Calculated properties

r2SCAN+rVV10 predicts that a parallel bilayer of BN sliding from Ab Bc to Ab Ca stacking (at +1% biaxial strain, sites lettered from the bottom, anions in capitals) (remark: not checked against measurements) has an in-plane lattice constant held at that of the equally strained single layer of 2.523 angstrom, a change in electrostatic potential difference across the slab (vacuum above minus vacuum below) of -242.0 mV, a 2D ferroelectric polarization (half the magnitude of the out-of-plane dipole change per area on switching) of 1.071 pC/m, an interlayer binding energy of 19.49 meV Å⁻², an interlayer sliding barrier of 4.72 meV per unit cell and an interlayer slip barrier per unit interface area of 0.856 meV Å⁻².

rev-vdW-DF2 gives bilayer α-In2Se3 (tetrahedral sides facing each other) sliding from AcBbA BcCaB to AcBbA CaAbC stacking (stacking listed bottom to top, anions in uppercase) (remark: not checked against measurements; a layer's own planes slip at some shifts, so it may keep its form only by symmetry) a lattice constant a (taken from the isolated layer and kept fixed) of 4.057 angstrom, a change in electrostatic potential difference across the slab (vacuum above minus vacuum below) of 21.1 mV and a 2D ferroelectric polarization (half the magnitude of the out-of-plane dipole change per area on switching) of 0.093 pC/m.

optB86b-vdW predicts that a 5-layer stack of MoS2 in AbA CaC AbA BaB AcA stacking (stacking listed bottom to top, anions in uppercase) (remark: not checked against measurements) has a lattice constant a (taken from the isolated layer and kept fixed) of 3.161 angstrom, an interlayer adhesion energy per interface of 25.25 meV Å⁻², an electrostatic potential of the top vacuum region relative to the bottom one of -59.4 mV and an out-of-plane 2D polarization (positive upward) of -0.526 pC/m.

optB86b-vdW gives a two-layer H-MoTe2 slab in parallel orientation shearing from AbA-BcB to AbA-CaC stacking order (ε_biaxial = -4%, registry given bottom first, anions in caps) (remark: not checked against measurements) an in-plane lattice constant held at that of the equally strained single layer of 3.378 angstrom, a change in electrostatic potential difference across the slab (vacuum above minus vacuum below) of 68.0 mV, a 2D ferroelectric polarization (half the magnitude of the out-of-plane dipole change per area on switching) of 0.301 pC/m, a monolayer 2D elastic constant C11 of 123.8 N/m and a monolayer 2D elastic constant C12 of 24.7 N/m.

LDA gives a 5-layer stack of WS2 in AbA BcB CbC AcA CbC stacking (stacking listed bottom to top, anions in uppercase) (remark: not checked against measurements) a lattice constant a (taken from the isolated layer and kept fixed) of 3.131 angstrom, an electrostatic potential of the top vacuum region relative to the bottom one of -80.7 mV and an out-of-plane 2D polarization (positive upward) of -0.715 pC/m.

LDA predicts that a 5-layer stack of WSe2 in AbA BcB AbA BaB CbC stacking (stacking listed bottom to top, anions in uppercase) (remark: not checked against measurements) has a lattice constant a (taken from the isolated layer and kept fixed) of 3.252 angstrom, an electrostatic potential of the top vacuum region relative to the bottom one of 65.4 mV and an out-of-plane 2D polarization (positive upward) of 0.579 pC/m.

rev-vdW-DF2 gives a 3-layer stack of MoSe2 in AbA BcB CaC stacking (sites lettered from the bottom, anions in capitals) (remark: not checked against measurements) a lattice constant a (taken from the isolated layer and kept fixed) of 3.294 angstrom, an interlayer adhesion energy per interface of 22.58 meV Å⁻², an electrostatic potential of the top vacuum region relative to the bottom one of -108.9 mV and an out-of-plane 2D polarization (positive upward) of -0.964 pC/m.

optB86b-vdW gives a vertical heterostructure of WSe2, MoSe2 and WSe2 monolayers stacked AbA CaC AcA from the bottom up (anion positions in capital letters, lowest plane first, strained to remove the lattice mismatch) (remark: not checked against measurements) a lattice constant of 3.295 angstrom, an interlayer adhesion energy per interface of 25.11 meV Å⁻², an electrostatic potential of the top vacuum region relative to the bottom one of 50.4 mV and an out-of-plane 2D polarization (positive upward) of 0.446 pC/m.